At the r2SCAN+rVV10 level, Ag3Cl8Na2 [#12] shows a vibrational free energy (50 K) of 24 meV/atom, a vibrational free energy (100 K) of 18 meV/atom, a vibrational free energy (200 K) of -7 meV/atom, a vibrational free energy (298 K) of -43 meV/atom, a vibrational free energy (600 K) of -198 meV/atom and a vibrational free energy (1000 K) of -464 meV/atom.
According to r2SCAN+SOC, Nb3TeCl7 [P-3m1] (remark: The undoped crystal's own electrons and holes change the coefficient by 10 μV/K or more up to 10¹⁸ per cm³ at 600 K and up to 10²⁰ at 900 K, and the second set's often at heavier doping and lower temperature too. Those values, of which some even have their sign reversed, hang on the gap, and on giving electrons and holes the same relaxation time. r2SCAN usually makes a gap too narrow. HSE06 gives these bands a gap of 1.57 eV; The holes are so heavy that they may hop rather than move in bands, which the calculation assumes) has a undoped conductivity over relaxation time (600 K) of 0.0017 ×10¹⁸ per Ω m s and a undoped conductivity over relaxation time (900 K) of 0.034 ×10¹⁸ per Ω m s.
At the r2SCAN level, H6IrK3 [#225] shows an energy above hull of 0.0 meV/atom, a cohesive energy of 2.84 eV/atom, a density of 3.62 g/cm³ and a formation energy with spin-orbit coupling of -0.466 eV/atom.
At the r2SCAN+U level, GaGeMoO6 [#102] (at 300 K) shows a lattice thermal conductivity within one 100 nm grain (a) of 10 W/(m K), a lattice thermal conductivity within one 100 nm grain (b) of 10 W/(m K) and a lattice thermal conductivity within one 100 nm grain (c) of 11 W/(m K).
At the r2SCAN+SOC level, Sc2SnTe4 [#12] (remark: The undoped crystal's own electrons and holes change the coefficient by 10 μV/K or more up to 10¹⁹ per cm³ at 300 K, up to 10²⁰ at 600 K and up to 10²⁰ at 900 K, and the second set's often at heavier doping and lower temperature too. Those values, of which some even have their sign reversed, hang on the gap, and on giving electrons and holes the same relaxation time. r2SCAN usually makes a gap too narrow. HSE06 gives these bands a gap of 0.27 eV) shows a undoped conductivity over relaxation time (third, 300 K) of 0.65 ×10¹⁸ per Ω m s, a undoped conductivity over relaxation time (third, 600 K) of 2.4 ×10¹⁸ per Ω m s and a undoped conductivity over relaxation time (third, 900 K) of 5.0 ×10¹⁸ per Ω m s.
According to r2SCAN+SOC, p-type carriers in Ag3O4P [#15] (remark: The undoped crystal's own electrons and holes change the coefficient by 10 μV/K or more up to 10¹⁸ per cm³ at 600 K and up to 10¹⁹ at 900 K, and the second set's often at heavier doping and lower temperature too. Those values, of which some even have their sign reversed, hang on the gap, and on giving electrons and holes the same relaxation time. r2SCAN usually makes a gap too narrow. HSE06 gives these bands a gap of 1.76 eV) has a highest power factor over relaxation time (300 K) of 11 ×10¹⁰ W/(m K² s), a highest power factor over relaxation time (600 K) of 20 ×10¹⁰ W/(m K² s) and a highest power factor over relaxation time (900 K) of 23 ×10¹⁰ W/(m K² s).
At the r2SCAN+rVV10 level, Se6TeTi2 [#12] (at 300 K) shows a lattice thermal conductivity of 3.4 W/(m K), an isotopically pure lattice thermal conductivity of 3.4 W/(m K), a lattice thermal conductivity in 100 nm grains of 2.1 W/(m K), a lattice thermal diffusivity of 2.1 mm²/s, an isochoric heat capacity of 1.60 MJ/(m³ K) and a heat capacity weighted anharmonic linewidth percent of frequency of 6.3.
According to HSE06+SOC, mobile electrons in C4CaO12Zn3 [#155] has a highest power factor over relaxation time (300 K) of 8.6 ×10¹⁰ W/(m K² s), a highest power factor over relaxation time (600 K) of 23 ×10¹⁰ W/(m K² s) and a highest power factor over relaxation time (900 K) of 34 ×10¹⁰ W/(m K² s).